Simulation summary

| Formula | Symmetry | System | Theory | V/N [Å^3/atom] |
|---|---|---|---|---|
| Mg2ZnO3 | P-3m1 | +3% biaxial strain in the (0001) plane | PBE+D3(BJ) | 10.0 |
| ordered Ga0.5Al0.5N | P3m1 | P3m1 ordering, 33% unlike pairs | PBE | 11.2 |